DFT results

a (100)-oriented ordered ZnS₀.₈Te₀.₂ surface (space group I-4m2) (3.9 Å film) was studied in DFT (r2SCAN) (remark: doubtful: the cells may differ in a second way, such as a distortion that only some of them made, so their differences needn't come from the stated change), where its computed band gap equals 2.2 eV.
Within revTPSS, a 2D sheet of W₂MoS₄Se₂ is found to have a hole mass (harmonic mean over directions) of 0.494 m_e.